Simulation summary

crystal, case, method, remark, Ti(film)–Pt(electrode) contacts per unit interface area [per nm²], shortest contact distance between film Ti and electrode Pt atoms [angstrom], average contact length d_avg from titanium in the film to platinum in the electrode [angstrom]
short-circuited Pt(001)/PbTiO₃(001)/Pt(001) capacitor with a tetragonal P4mm film, "17 cation planes thick, ending in TiO2, fcc Pt strained to fit the film, abrupt single-domain model, at the interface that the polarization points toward", r2SCAN+rVV10, not checked against measurements, 26.6, 2.82, 2.82